- AlN, Ba_Al, charge state -1: PBEsol (remark: from a small supercell, whose images affect the defect strongly) Ba self-force constant along the softest principal axis 15.3 eV/Å², Ba self-force constant in the principal direction of intermediate stiffness 15.3 eV/Å², Ba self-force constant along the stiffest principal axis 17.1 eV/Å²